First-principles data

| Compound | Space group | Method | Result |
|---|---|---|---|
| SrGe(BO3)2 | R-3 | HSE06 hybrid DFT | calculated min. direct gap 6.86 eV; ρ 4.26 g/cm^3; energy relative to competing phases 26 meV/atom |
| C2H4O3Se | P-1 | r2SCAN+D4 | calculated min. direct gap 4.26 eV |